YBiO4 (space group P21/c, #14); DFT-r2SCAN; rms displacement at 298 K (O, a) 0.090 Å; rms displacement at 298 K (O, b) 0.086 Å; rms displacement at 298 K (O, c) 0.085 Å
BaBi6O4(PO4)4 (space group P-1, #2); DFT-r2SCAN; nearest neighbours (P–O) 1.53 Å; nearest neighbours (Bi–O) 2.13 Å; nearest neighbours (Ba–O) 2.68 Å
L12 Cu3Al, at 300 K; DFT-r2SCAN; frequency below which heat is carried (50%) 93 cm-1; frequency below which heat is carried (90%) 162 cm-1
α′-Ag3In, at 300 K; DFT-r2SCAN; median free path (heat carriers) 3.6 nm; median speed (heat carriers) 1.6 km/s; median lifetime (heat carriers) 1.9 ps